DFT results

## stannite Cu2BeSnS4(1 0 3) surface, outermost layer half a layer of Cu, subsurface S, from the bulk band edges
HSE06 results
conduction band minimum below the vacuum level: 4.6 eV

## beta-TeO2(1 0 0) surface (space group Pbca), outermost layer Te, subsurface O, from the bulk band edges
r2SCAN+rVV10 results
conduction band minimum below the vacuum level: 2.7 eV

## tetragonal LaOCl (space group P4/nmm), (103) surface, ending in Cl over LaO, from the bulk band edges
r²SCAN results
conduction band minimum below the vacuum level: 1.9 eV

## indium chromium titanium fluoride In2CrTiF8 (space group P-1), (0 1 0) face, outermost layer half a layer of In, subsurface 2 F, from the bulk band edges
HSE06 results
conduction band minimum below the vacuum level: 2.4 eV

## InSiTe3(0001) surface (space group P-31m), outermost layer 3 Te, subsurface Si, from the bulk band edges
HSE06 results
conduction band minimum below the vacuum level: 4.6 eV

## Ag2Ga2Te3S(0 0 1) surface (space group C2), outermost layer Ag, subsurface Te, from the bulk band edges
r2SCAN+rVV10 results
conduction band minimum below the vacuum level: 4.2 eV

## Ag2AlBSe4 (space group I-4), (101) surface, ending in Ag over Se, from the bulk band edges
HSE06 results
conduction band minimum below the vacuum level: 3.5 eV

## bismuth indium sulfide BiInS3 (space group Pnma), (1 0 2) face, outermost layer S, subsurface Bi, from the bulk band edges
HSE06 results
conduction band minimum below the vacuum level: 4.3 eV